| Compound | Space group | Case | Theory | Remark | ω_max(Γ) [1/cm] |
|---|---|---|---|---|---|
| NbCo2Zn | Fm-3m | +2.4% biaxial strain in the (001) plane | PET-OMat-S (machine-learned potential) | without LO-TO splitting | 222 |
| Ag2CdGeSe3Te | No. 8 | +1.6% biaxial strain in the (010) plane, other dimensions held | PET-OMat-S (machine-learned potential) | without LO-TO splitting | 232 |
| Sn2PtSe6 | No. 162 | +1.5% biaxial strain in the (0001) plane, other dimensions held | rev-vdW-DF2 | without LO-TO splitting | 222 |
| MgZr6Al | P4/mmm | - | EAM (force field) | without LO-TO splitting | 293 |